## MoSSe, 2D sheet
GFN1-xTB (tight binding) results
mean 2D Young's modulus: 76.29 N/m

## gallium selenide, 2D sheet
DFT (PBEsol) results
mean 2D Young's modulus: 71.01 N/m

## TlGaSSe, sheet
DFT (PBEsol) results
mean 2D Young's modulus: 57.45 N/m

## GST124, 2D sheet
PET-OMAD-S (machine-learned potential) results
mean 2D Young's modulus: 55.40 N/m

## hafnium diselenide, 2D sheet
DFT (LDA) results
mean 2D Young's modulus: 71.51 N/m

## GeTe, sheet
PW91 results
mean 2D Young's modulus: 40.89 N/m

## lead bromide, 2D sheet
SevenNet-0 (machine-learned potential) results
mean 2D Young's modulus: 11.47 N/m

## cobalt(II) bromide, 2D sheet
MACE-MPA-0 (machine-learned potential) results
mean 2D Young's modulus: 36.84 N/m

## PbPTe<sub>3</sub>, 2D sheet
DFT (PBEsol) results
mean 2D Young's modulus: 16.17 N/m

## bismuth indium telluride BiInTe<sub>3</sub>, 2D sheet
DFT (LDA) results
mean 2D Young's modulus: 49.72 N/m

## hafnium disulfide, 2D sheet
PET-OMAD-S (machine-learned potential) results
mean 2D Young's modulus: 70.57 N/m

## ZrSSe, 2D sheet
DFT (PBE) results
mean 2D Young's modulus: 66.78 N/m

## NbZrSnSe6, sheet
PET-OMAD-S (machine-learned potential) results
mean 2D Young's modulus: 46.44 N/m

## zirconium diselenide, 2D sheet
RPBE results
mean 2D Young's modulus: 59.74 N/m

## InBiPBr, 2D sheet
DFT (PBEsol) results
mean 2D Young's modulus: 42.85 N/m

## P, sheet
PBE+D3 results
mean 2D Young's modulus: 53.04 N/m

## ordered PbS<sub>0.5</sub>Se<sub>0.5</sub>, 2D sheet
MACE-MPA-0 (machine-learned potential) results
mean 2D Young's modulus: 31.63 N/m

## ordered SnS<sub>0.5</sub>Se<sub>0.5</sub>, 2D sheet
PET-OMAD-S (machine-learned potential) results
mean 2D Young's modulus: 30.59 N/m

## PbPS<sub>3</sub>, 2D sheet
PET-OMAD-S (machine-learned potential) results
mean 2D Young's modulus: 15.37 N/m

## Ta3Se2S4, sheet
PET-OMat-S (machine-learned potential) results
mean 2D Young's modulus: 75.01 N/m

## gallium nitride, 2D sheet
DFT (LDA) results
mean 2D Young's modulus: 115.8 N/m

## indium monotelluride, 2D sheet
PET-OMAD-S (machine-learned potential) results
mean 2D Young's modulus: 40.32 N/m

## gallium telluride, 2D sheet
CHGNet 0.3.0 (machine-learned potential) results
mean 2D Young's modulus: 14.84 N/m

## ordered In<sub>0.5</sub>Ga<sub>0.5</sub>Se, 2D sheet
PET-OMat-S (machine-learned potential) results
mean 2D Young's modulus: 49.73 N/m